Relaxed structures from a DFT study of the reaction SnH2* → SnH* + H* (decomposition of an adsorbed fragment; the group's H moves to a surface Ge atom that is bonded to its site) bridging neighbouring atoms of two dimers in one row (Si and Si) on otherwise clean Si0.5Ge0.5(001)-2×1, strained to the lattice of Si (−2.0%)

They can include metastable forms and reference structures, such as a clean host or a free molecule. Learned potentials proposed many of the starting structures, and made any amorphous part.

A slab (Ge56H34Si56Sn), relaxed in r2SCAN+rVV10 with the first 64 atoms held:
147
Lattice="15.3748 0 0 0 15.3748 0 0 0 25" pbc="T T F"
H 1.922 0.803 6.033
H 5.766 0.766 6
H 9.609 0.803 6.033
H 13.453 0.766 6
H 1.922 3.04 6.033
H 9.609 3.04 6.033
H 5.766 3.078 6
H 13.453 3.078 6
H 1.922 4.647 6.033
H 5.766 4.647 6.033
H 9.609 4.61 6
H 13.453 4.61 6
H 1.922 6.884 6.033
H 5.766 6.884 6.033
H 9.609 6.921 6
H 13.453 6.921 6
H 1.922 8.453 6
H 5.766 8.453 6
H 9.609 8.453 6
H 13.453 8.491 6.033
H 13.453 10.728 6.033
H 1.922 10.765 6
H 5.766 10.765 6
H 9.609 10.765 6
H 1.922 12.335 6.033
H 5.766 12.335 6.033
H 9.609 12.297 6
H 13.453 12.335 6.033
H 1.922 14.571 6.033
H 5.766 14.571 6.033
H 9.609 14.609 6
H 13.453 14.571 6.033
Si 1.922 1.922 7.018
Ge 5.766 1.922 7.018
Si 9.609 1.922 7.018
Ge 13.453 1.922 7.018
Si 1.922 5.766 7.018
Si 5.766 5.766 7.018
Ge 9.609 5.766 7.018
Ge 13.453 5.766 7.018
Ge 1.922 9.609 7.018
Ge 5.766 9.609 7.018
Ge 9.609 9.609 7.018
Si 13.453 9.609 7.018
Si 1.922 13.453 7.018
Si 5.766 13.453 7.018
Ge 9.609 13.453 7.018
Si 13.453 13.453 7.018
Si 0 1.922 8.424
Ge 3.844 1.922 8.424
Si 7.687 1.922 8.424
Ge 11.531 1.922 8.424
Ge 0 5.766 8.424
Si 3.844 5.766 8.424
Ge 7.687 5.766 8.424
Ge 11.531 5.766 8.424
Ge 0 9.609 8.424
Si 3.844 9.609 8.424
Si 7.687 9.609 8.424
Si 11.531 9.609 8.424
Ge 0 13.453 8.424
Ge 3.844 13.453 8.424
Si 7.687 13.453 8.424
Si 11.531 13.453 8.424
Si 7.689 0.001 9.781
Si 15.336 0.027 9.808
Ge 7.631 3.82 9.848
Si 11.55 3.845 9.839
Ge 15.289 3.813 9.839
Si 3.855 3.871 9.793
Si 0.021 7.686 9.82
Ge 3.882 7.685 9.81
Ge 7.711 7.71 9.848
Ge 11.595 7.707 9.84
Ge 3.837 11.507 9.832
Si 7.672 11.532 9.777
Si 11.543 11.54 9.764
Si 15.34 11.535 9.82
Ge 3.866 0 9.868
Ge 11.562 15.338 9.876
Si 1.878 0.032 11.121
Ge 1.922 3.815 11.143
Si 1.934 7.721 11.127
Si 1.869 11.514 11.136
Si 9.612 11.556 11.065
Ge 9.61 3.817 11.202
Si 9.666 7.693 11.172
Si 9.562 15.345 11.166
Ge 5.83 0.002 11.312
Si 13.395 3.81 11.302
Ge 5.693 3.855 11.337
Ge 5.788 7.685 11.335
Ge 13.539 7.704 11.321
Ge 5.783 11.537 11.287
Ge 13.428 11.55 11.273
Si 13.501 15.367 11.309
Si 9.687 9.648 12.38
Si 1.922 1.887 12.508
Si 9.587 1.857 12.536
Ge 1.922 5.799 12.519
Si 1.925 9.617 12.474
Si 9.571 13.418 12.482
Ge 1.886 13.473 12.484
Ge 9.577 5.802 12.608
Si 13.429 1.907 12.692
Si 13.525 9.634 12.73
Si 13.458 13.472 12.733
Ge 5.713 1.918 12.816
Ge 13.522 5.723 12.77
Ge 5.759 9.626 12.788
Ge 5.757 13.45 12.811
Ge 5.792 5.775 12.854
Si 7.902 9.637 13.838
Ge 0.043 2.034 14.024
Si 3.7 9.516 14.046
Ge 11.485 9.647 13.965
Si 0.123 9.7 14.007
Si 0.036 13.273 14.049
Ge 11.409 13.563 13.999
Si 3.672 1.784 14.072
Ge 11.455 1.811 14.055
Si 0.122 5.629 14.13
Si 7.794 13.364 14.088
Si 3.712 13.625 14.082
Ge 7.771 2.004 14.15
Ge 11.522 5.785 14.17
Ge 3.755 5.946 14.179
Ge 7.785 5.73 14.28
Si 0.972 7.684 14.807
Ge 2.821 11.57 14.845
Ge 2.815 3.845 14.915
Si 10.524 3.804 14.888
Ge 0.905 15.311 14.903
Si 8.736 15.348 14.875
Ge 10.773 7.777 15.34
Si 8.338 7.855 15.285
Si 8.408 11.418 15.277
Ge 10.844 11.573 15.271
Si 0.523 11.484 15.529
Si 0.517 3.824 15.609
Si 3.173 7.802 15.606
Ge 3.282 0.012 15.722
Ge 11.017 15.348 15.704
Ge 8.286 3.81 15.827
H 11.428 11.549 16.691
Sn 7.666 9.665 17.169
H 8.993 9.681 18.316

A slab (Ge56H34Si56Sn), relaxed in r2SCAN+rVV10 with the first 64 atoms held:
147
Lattice="15.3748 0 0 0 15.3748 0 0 0 25" pbc="T T F"
H 1.922 0.803 6.033
H 5.766 0.766 6
H 9.609 0.803 6.033
H 13.453 0.766 6
H 1.922 3.04 6.033
H 9.609 3.04 6.033
H 5.766 3.078 6
H 13.453 3.078 6
H 1.922 4.647 6.033
H 5.766 4.647 6.033
H 9.609 4.61 6
H 13.453 4.61 6
H 1.922 6.884 6.033
H 5.766 6.884 6.033
H 9.609 6.921 6
H 13.453 6.921 6
H 1.922 8.453 6
H 5.766 8.453 6
H 9.609 8.453 6
H 13.453 8.491 6.033
H 13.453 10.728 6.033
H 1.922 10.765 6
H 5.766 10.765 6
H 9.609 10.765 6
H 1.922 12.335 6.033
H 5.766 12.335 6.033
H 9.609 12.297 6
H 13.453 12.335 6.033
H 1.922 14.571 6.033
H 5.766 14.571 6.033
H 9.609 14.609 6
H 13.453 14.571 6.033
Si 1.922 1.922 7.018
Ge 5.766 1.922 7.018
Si 9.609 1.922 7.018
Ge 13.453 1.922 7.018
Si 1.922 5.766 7.018
Si 5.766 5.766 7.018
Ge 9.609 5.766 7.018
Ge 13.453 5.766 7.018
Ge 1.922 9.609 7.018
Ge 5.766 9.609 7.018
Ge 9.609 9.609 7.018
Si 13.453 9.609 7.018
Si 1.922 13.453 7.018
Si 5.766 13.453 7.018
Ge 9.609 13.453 7.018
Si 13.453 13.453 7.018
Si 0 1.922 8.424
Ge 3.844 1.922 8.424
Si 7.687 1.922 8.424
Ge 11.531 1.922 8.424
Ge 0 5.766 8.424
Si 3.844 5.766 8.424
Ge 7.687 5.766 8.424
Ge 11.531 5.766 8.424
Ge 0 9.609 8.424
Si 3.844 9.609 8.424
Si 7.687 9.609 8.424
Si 11.531 9.609 8.424
Ge 0 13.453 8.424
Ge 3.844 13.453 8.424
Si 7.687 13.453 8.424
Si 11.531 13.453 8.424
Si 7.692 0.001 9.778
Si 15.341 0.029 9.803
Ge 7.631 3.818 9.846
Si 11.555 3.844 9.837
Ge 15.286 3.813 9.84
Si 3.854 3.871 9.793
Si 0.014 7.687 9.818
Ge 3.872 7.685 9.806
Ge 7.712 7.712 9.846
Ge 3.831 11.506 9.83
Si 7.681 11.528 9.784
Si 11.54 11.532 9.775
Si 15.337 11.533 9.822
Ge 3.866 0.002 9.865
Ge 11.593 7.715 9.853
Ge 11.573 15.341 9.869
Si 1.881 0.033 11.12
Ge 1.921 3.812 11.143
Si 1.927 7.72 11.125
Si 1.868 11.509 11.138
Si 9.61 11.528 11.099
Ge 9.611 3.806 11.191
Si 9.651 7.697 11.191
Si 9.574 15.351 11.15
Ge 5.831 0.01 11.303
Si 13.512 -0.001 11.303
Si 13.395 3.82 11.307
Ge 5.695 3.855 11.335
Ge 5.782 7.679 11.319
Ge 13.544 7.704 11.329
Ge 5.783 11.536 11.277
Ge 13.428 11.542 11.279
Si 1.924 1.884 12.512
Si 9.595 1.853 12.534
Ge 1.919 5.798 12.511
Si 1.925 9.611 12.48
Si 9.755 9.629 12.458
Si 9.604 13.426 12.461
Ge 1.894 13.471 12.476
Ge 9.62 5.783 12.593
Si 13.432 1.912 12.687
Si 13.51 9.633 12.746
Si 13.474 13.48 12.717
Ge 5.717 1.918 12.815
Ge 13.492 5.726 12.782
Ge 5.789 5.782 12.845
Ge 5.731 9.618 12.769
Ge 5.746 13.452 12.791
Si 7.86 9.638 13.855
Ge 0.041 2.045 14.028
Si 0.119 9.71 14.007
Si 0.048 13.288 14.04
Si 7.801 13.429 14.031
Ge 11.436 13.574 13.988
Si 3.677 1.773 14.074
Ge 11.461 1.836 14.054
Ge 7.775 2.028 14.148
Si 0.116 5.643 14.114
Si 3.698 9.501 14.06
Ge 11.52 9.506 14.061
Si 3.712 13.616 14.077
Ge 7.799 5.732 14.244
Ge 3.75 5.939 14.169
Ge 11.51 5.91 14.196
Si 0.968 7.693 14.799
Ge 2.827 11.56 14.844
Si 8.757 0.011 14.865
Ge 2.82 3.836 14.909
Si 10.578 3.869 14.852
Ge 0.91 15.326 14.903
Si 8.642 7.783 15.141
Si 8.523 11.518 15.171
Ge 10.95 11.55 15.226
Si 0.528 11.497 15.522
Si 0.525 3.843 15.598
Si 3.168 7.784 15.611
Ge 3.29 0.001 15.723
Ge 11.036 15.359 15.699
Ge 8.331 3.833 15.8
Ge 11.047 7.774 15.79
H 5.739 9.771 16.328
Sn 7.463 9.645 16.667
H 11.416 11.59 16.69

A slab (Ge56H34Si56Sn), relaxed in r2SCAN+rVV10 with the first 64 atoms held:
147
Lattice="15.3748 0 0 0 15.3748 0 0 0 25" pbc="T T F"
H 1.922 0.803 6.033
H 5.766 0.766 6
H 9.609 0.803 6.033
H 13.453 0.766 6
H 1.922 3.04 6.033
H 9.609 3.04 6.033
H 5.766 3.078 6
H 13.453 3.078 6
H 1.922 4.647 6.033
H 5.766 4.647 6.033
H 9.609 4.61 6
H 13.453 4.61 6
H 1.922 6.884 6.033
H 5.766 6.884 6.033
H 9.609 6.921 6
H 13.453 6.921 6
H 1.922 8.453 6
H 5.766 8.453 6
H 9.609 8.453 6
H 13.453 8.491 6.033
H 13.453 10.728 6.033
H 1.922 10.765 6
H 5.766 10.765 6
H 9.609 10.765 6
H 1.922 12.335 6.033
H 5.766 12.335 6.033
H 9.609 12.297 6
H 13.453 12.335 6.033
H 1.922 14.571 6.033
H 5.766 14.571 6.033
H 9.609 14.609 6
H 13.453 14.571 6.033
Si 1.922 1.922 7.018
Ge 5.766 1.922 7.018
Si 9.609 1.922 7.018
Ge 13.453 1.922 7.018
Si 1.922 5.766 7.018
Si 5.766 5.766 7.018
Ge 9.609 5.766 7.018
Ge 13.453 5.766 7.018
Ge 1.922 9.609 7.018
Ge 5.766 9.609 7.018
Ge 9.609 9.609 7.018
Si 13.453 9.609 7.018
Si 1.922 13.453 7.018
Si 5.766 13.453 7.018
Ge 9.609 13.453 7.018
Si 13.453 13.453 7.018
Si 0 1.922 8.424
Ge 3.844 1.922 8.424
Si 7.687 1.922 8.424
Ge 11.531 1.922 8.424
Ge 0 5.766 8.424
Si 3.844 5.766 8.424
Ge 7.687 5.766 8.424
Ge 11.531 5.766 8.424
Ge 0 9.609 8.424
Si 3.844 9.609 8.424
Si 7.687 9.609 8.424
Si 11.531 9.609 8.424
Ge 0 13.453 8.424
Ge 3.844 13.453 8.424
Si 7.687 13.453 8.424
Si 11.531 13.453 8.424
Si 7.697 0.002 9.782
Si 15.338 0.028 9.808
Ge 7.633 3.819 9.845
Si 11.562 3.845 9.832
Ge 15.294 3.812 9.836
Si 3.857 3.87 9.792
Si 0.012 7.687 9.819
Ge 3.872 7.684 9.805
Ge 7.711 7.714 9.848
Ge 3.83 11.507 9.831
Si 7.674 11.529 9.778
Si 11.538 11.533 9.776
Si 15.337 11.534 9.819
Ge 3.87 -0.001 9.867
Ge 11.586 7.716 9.852
Ge 11.572 15.339 9.872
Si 1.883 0.031 11.12
Ge 1.926 3.815 11.143
Si 1.926 7.721 11.125
Si 1.865 11.515 11.138
Si 9.599 11.554 11.089
Ge 9.619 3.81 11.182
Si 9.649 7.727 11.197
Si 9.578 15.349 11.161
Ge 5.836 0 11.308
Ge 5.696 3.843 11.334
Si 13.403 3.808 11.298
Ge 5.781 7.679 11.32
Ge 13.534 7.712 11.328
Ge 5.781 11.538 11.277
Ge 13.433 11.548 11.277
Si 13.508 15.36 11.312
Si 1.929 1.885 12.507
Si 9.603 1.865 12.53
Ge 1.92 5.8 12.516
Si 1.924 9.615 12.473
Si 9.752 9.673 12.457
Si 9.614 13.429 12.482
Ge 1.89 13.475 12.486
Ge 9.605 5.794 12.568
Si 13.437 1.906 12.685
Si 13.51 9.638 12.743
Si 13.446 13.471 12.737
Ge 5.725 1.908 12.82
Ge 13.523 5.72 12.76
Ge 5.778 5.77 12.838
Ge 5.729 9.622 12.766
Ge 5.758 13.444 12.805
Si 7.858 9.604 13.852
Ge 0.05 2.028 14.02
Si 0.121 9.698 14.001
Si 0.033 13.269 14.044
Ge 11.421 13.436 14.033
Si 3.68 1.775 14.071
Ge 11.47 1.807 14.058
Ge 7.794 1.97 14.14
Si 0.12 5.626 14.127
Ge 11.518 5.792 14.14
Si 3.694 9.509 14.051
Ge 11.52 9.786 14.055
Si 7.806 13.371 14.065
Si 3.717 13.621 14.083
Ge 7.795 5.666 14.219
Ge 3.751 5.943 14.176
Si 0.969 7.681 14.797
Ge 2.825 11.568 14.845
Ge 2.823 3.837 14.91
Si 10.538 3.802 14.881
Ge 0.905 15.302 14.902
Si 8.789 15.322 14.866
Si 8.702 11.482 15.12
Si 8.443 7.755 15.202
Ge 10.869 7.81 15.315
Si 0.527 11.481 15.524
Si 0.525 3.819 15.602
Si 3.168 7.795 15.609
Ge 3.285 0.006 15.723
Ge 11.108 11.603 15.7
Ge 11.059 15.308 15.673
Ge 8.293 3.786 15.811
H 5.723 9.724 16.339
Sn 7.454 9.726 16.661
H 11.359 7.813 16.771

A slab (Ge56H34Si56Sn), relaxed in r2SCAN+rVV10 with the first 64 atoms held:
147
Lattice="15.3748 0 0 0 15.3748 0 0 0 25" pbc="T T F"
H 1.922 0.803 6.033
H 5.766 0.766 6
H 9.609 0.803 6.033
H 13.453 0.766 6
H 1.922 3.04 6.033
H 9.609 3.04 6.033
H 5.766 3.078 6
H 13.453 3.078 6
H 1.922 4.647 6.033
H 5.766 4.647 6.033
H 9.609 4.61 6
H 13.453 4.61 6
H 1.922 6.884 6.033
H 5.766 6.884 6.033
H 9.609 6.921 6
H 13.453 6.921 6
H 1.922 8.453 6
H 5.766 8.453 6
H 9.609 8.453 6
H 13.453 8.491 6.033
H 13.453 10.728 6.033
H 1.922 10.765 6
H 5.766 10.765 6
H 9.609 10.765 6
H 1.922 12.335 6.033
H 5.766 12.335 6.033
H 9.609 12.297 6
H 13.453 12.335 6.033
H 1.922 14.571 6.033
H 5.766 14.571 6.033
H 9.609 14.609 6
H 13.453 14.571 6.033
Si 1.922 1.922 7.018
Ge 5.766 1.922 7.018
Si 9.609 1.922 7.018
Ge 13.453 1.922 7.018
Si 1.922 5.766 7.018
Si 5.766 5.766 7.018
Ge 9.609 5.766 7.018
Ge 13.453 5.766 7.018
Ge 1.922 9.609 7.018
Ge 5.766 9.609 7.018
Ge 9.609 9.609 7.018
Si 13.453 9.609 7.018
Si 1.922 13.453 7.018
Si 5.766 13.453 7.018
Ge 9.609 13.453 7.018
Si 13.453 13.453 7.018
Si 0 1.922 8.424
Ge 3.844 1.922 8.424
Si 7.687 1.922 8.424
Ge 11.531 1.922 8.424
Ge 0 5.766 8.424
Si 3.844 5.766 8.424
Ge 7.687 5.766 8.424
Ge 11.531 5.766 8.424
Ge 0 9.609 8.424
Si 3.844 9.609 8.424
Si 7.687 9.609 8.424
Si 11.531 9.609 8.424
Ge 0 13.453 8.424
Ge 3.844 13.453 8.424
Si 7.687 13.453 8.424
Si 11.531 13.453 8.424
Si 7.678 0.001 9.781
Si 15.352 0.03 9.799
Ge 7.621 3.817 9.842
Si 11.559 3.84 9.841
Ge 15.294 3.811 9.835
Si 3.85 3.872 9.785
Si 0.034 7.686 9.817
Ge 3.863 7.687 9.808
Ge 3.827 11.504 9.833
Si 7.67 11.525 9.79
Si 11.546 11.531 9.773
Si 15.346 11.531 9.817
Ge 3.847 0.005 9.864
Ge 7.705 7.718 9.857
Ge 11.604 7.716 9.851
Ge 11.581 15.342 9.867
Si 1.872 0.015 11.14
Ge 1.926 3.816 11.139
Si 1.864 11.518 11.143
Si 9.613 11.527 11.088
Si 9.577 15.364 11.137
Ge 9.601 3.79 11.184
Si 1.929 7.737 11.151
Si 9.666 7.698 11.186
Ge 5.809 0.011 11.3
Si 13.405 3.805 11.301
Ge 5.686 3.865 11.329
Ge 5.769 7.699 11.327
Ge 13.559 7.688 11.317
Ge 5.777 11.537 11.294
Ge 13.433 11.536 11.272
Si 13.523 15.371 11.292
Si 9.576 13.426 12.442
Si 1.921 1.889 12.5
Ge 1.927 5.794 12.514
Si 1.919 9.632 12.492
Si 9.695 9.639 12.475
Ge 1.908 13.466 12.497
Si 9.589 1.843 12.554
Ge 9.625 5.775 12.57
Si 13.459 1.899 12.687
Si 13.563 9.618 12.726
Si 13.54 13.473 12.699
Ge 5.686 1.93 12.803
Ge 13.535 5.709 12.769
Ge 5.764 5.793 12.837
Ge 5.664 9.621 12.801
Ge 5.67 13.466 12.792
Si 7.801 9.668 13.874
Ge 11.485 13.627 13.934
Ge 11.483 1.798 14.05
Ge 0.062 2.026 14.034
Ge 11.578 9.361 14.05
Si 0.134 9.739 14.041
Si 7.75 13.5 13.968
Si 3.658 1.777 14.074
Si 0.138 5.638 14.128
Ge 11.53 5.84 14.149
Si 3.626 9.605 14.087
Si 0.072 13.233 14.068
Si 3.654 13.536 14.11
Ge 7.731 2.085 14.155
Ge 7.794 5.761 14.21
Ge 3.746 5.948 14.19
Si 8.711 0.067 14.839
Si 10.584 3.825 14.843
Si 0.974 7.705 14.796
Ge 10.774 11.491 14.771
Ge 2.816 3.841 14.914
Ge 0.931 15.29 14.887
Si 8.601 7.817 15.112
Si 8.385 11.571 15.113
Ge 3.009 11.566 15.304
Si 0.518 3.83 15.611
Si 3.168 7.818 15.581
Si 0.524 11.488 15.609
Ge 10.993 15.341 15.703
Ge 3.297 15.362 15.696
Ge 8.337 3.88 15.796
Ge 11.038 7.678 15.786
H 3.696 11.54 16.684
Sn 8.304 9.728 17.004
H 10.02 9.865 17.452
